GGA-PBEsol predicts that WMnIrRh (space group I-4m2) (remark: not the ground state) has an elastic modulus C12 of 188.9 GPa, an elastic modulus C13 of 212.8 GPa, an elastic modulus C33 of 535.9 GPa, an elastic modulus C44 of 199.6 GPa, a largest on-site spin moment of 1.798 μB and a ν (Hill average) of 0.250.